DD-PBE0 on HSE06 geometries predicts that Rh on Si's site in 4H-SiC (P63mc) (4H polytype, charge 0, spin 1/2, on the hexagonal site of Si, about Cs symmetry, nucleus: Si with 4 C at 1.84 to 1.89 Å, 3.12 Å from the atom with the most spin, mean of 2 alike) (remark: the isotropic part lacks core polarization) has a ²⁹Si isotropic hf coupling (Axx + Ayy + Azz)/3 of 10.1 MHz and an anisotropic ²⁹Si hyperfine constant b (A∥ = a + 2b) of -0.49 MHz.
HSE06 gives a Cr–Zn defect pair (Cr_i–Zn_Si) in diamond cubic silicon (Fd-3m, No. 227) (charge +1, spin 3/2, about C3v symmetry, nucleus: Si with 3 Si at 2.36 Å, 1 Zn at 2.55 Å and 1 Cr at 2.61 Å, 2.61 Å from the atom with the most spin, mean of 3 alike) (remark: may be spin-contaminated; the isotropic part lacks core polarization) a ²⁹Si isotropic hf coupling (Axx + Ayy + Azz)/3 of 28.9 MHz and an anisotropic ²⁹Si hyperfine constant b (A∥ = a + 2b) of 6.45 MHz.
HSE06 gives Si on N's site next to Ti on Si's site in β-Si3N4 (P63/m) (charge +3, spin 1, on the N site with 3 Si at a mean 1.74 Å, about Cs symmetry, nucleus: Si with 4 N at 1.67 to 1.88 Å and 1 Si at 2.50 Å, 2.95 Å from the atom with the most spin) (remark: the isotropic part lacks core polarization) a ²⁹Si isotropic hf coupling (Axx + Ayy + Azz)/3 of -3.76 MHz and an anisotropic ²⁹Si hyperfine constant b (A∥ = a + 2b) of -0.42 MHz.
PBEsol on HSE06 geometries gives a Li–N defect pair (Li_i–N_O) in low quartz (silica) (charge -1, spin 1/2, about C1 symmetry, nucleus: Si with 4 O at 1.66 to 1.74 Å, with the most spin) (remark: this charge is never the stable one; the isotropic part lacks core polarization) a ²⁹Si isotropic hf coupling (Axx + Ayy + Azz)/3 of -889 MHz and an anisotropic ²⁹Si hyperfine constant b (A∥ = a + 2b) of -32.3 MHz.
r²SCAN on HSE06 geometries gives Si-site vanadium in disilicon dinitride oxide (Cmc21, No. 36) (charge 0, spin 1/2, about C1 symmetry, nucleus: Si with 1 O at 1.62 Å and 3 N at 1.71 to 1.73 Å, 3.07 Å from the atom with the most spin) (remark: the isotropic part lacks core polarization) a ²⁹Si isotropic hf coupling (Axx + Ayy + Azz)/3 of -11.2 MHz and an anisotropic ²⁹Si hyperfine constant b (A∥ = a + 2b) of -0.66 MHz.
PBEsol on HSE06 geometries gives a vacancy–Si defect pair (Va_Hf–Si_Hf) in hafnon (hafnium silicate) (charge -1, spin 1/2, about C1 symmetry, nucleus: Si with 4 O at 1.59 to 1.67 Å, part of the defect, 3.94 Å from the atom with the most spin) (remark: the isotropic part lacks core polarization) a ²⁹Si isotropic hf coupling (Axx + Ayy + Azz)/3 of 0.03 MHz and an anisotropic ²⁹Si hyperfine constant b (A∥ = a + 2b) of -0.17 MHz.
HSE06 predicts that a Si–Mn defect pair (Si_Ga–Mn_Ga) in hexagonal gallium nitride (charge 0, spin 5/2, about Cs symmetry, nucleus: Si with 4 N at 1.74 to 1.79 Å, part of the defect, 3.18 Å from the atom with the most spin) (remark: the isotropic part lacks core polarization) has a ²⁹Si isotropic hf coupling (Axx + Ayy + Azz)/3 of -2.71 MHz and an anisotropic ²⁹Si hyperfine constant b (A∥ = a + 2b) of -0.49 MHz.
HSE06 gives a Si–Hf defect pair (Si_Al–Hf_Al) in theta-alumina (charge +1, spin 1/2, on the Al site with 4 O at a mean 1.77 Å and the Al site with 6 O at a mean 1.93 Å, about Cs symmetry, nucleus: Si with 4 O at 1.63 to 1.66 Å, part of the defect, 3.23 Å from the atom with the most spin) (remark: this charge is never the stable one; the isotropic part lacks core polarization) a ²⁹Si isotropic hf coupling (Axx + Ayy + Azz)/3 of -5.91 MHz and an anisotropic ²⁹Si hyperfine constant b (A∥ = a + 2b) of -0.31 MHz.
PBEsol on HSE06 geometries gives a Sr–Si defect pair (Sr_Hf–Si_Hf) in HZO (Pc, No. 7) (polar orthorhombic phase, Hf and Zr in alternate (001) planes, charge -1, spin 1/2, about C1 symmetry, nucleus: Si with 4 O at 1.66 to 1.68 Å, part of the defect, 3.02 Å from the atom with the most spin) (remark: this charge is never the stable one; the isotropic part lacks core polarization) a ²⁹Si isotropic hf coupling (Axx + Ayy + Azz)/3 of 13.3 MHz and an anisotropic ²⁹Si hyperfine constant b (A∥ = a + 2b) of -0.61 MHz.
HSE06 gives a La–F defect pair (La_Zr–F_O) in zircon-type ZrSiO4 (charge +1, spin 1/2, about C1 symmetry, nucleus: Si with 4 O at 1.60 to 1.65 Å, 1.65 Å from the atom with the most spin) (remark: the defect's images may have set the spin's place; the isotropic part lacks core polarization) a ²⁹Si isotropic hf coupling (Axx + Ayy + Azz)/3 of 24.4 MHz and an anisotropic ²⁹Si hyperfine constant b (A∥ = a + 2b) of -0.94 MHz.
r²SCAN on HSE06 geometries predicts that a Si–Mg defect pair (Si_Hf–Mg_Hf) in ferroelectric orthorhombic hafnium oxide (charge -1, spin 1/2, about C1 symmetry, nucleus: Si with 6 O at 1.75 to 1.89 Å, part of the defect, 1.75 Å from the atom with the most spin) (remark: this charge is never the stable one; the electron may be partly the host's own; the isotropic part lacks core polarization) has a ²⁹Si isotropic hf coupling (Axx + Ayy + Azz)/3 of 31.8 MHz and an anisotropic ²⁹Si hyperfine constant b (A∥ = a + 2b) of -0.64 MHz.